DFT-r2SCAN run on V2AlC (space group P63/mmc, No. 194), Os dopant on an Al site finished: μ(Os) = 0 μB, relaxation volume = -0.1 Å3, shortest Os-V interatomic distance = 2.72 Å, shortest Os-Al interatomic distance = 2.80 Å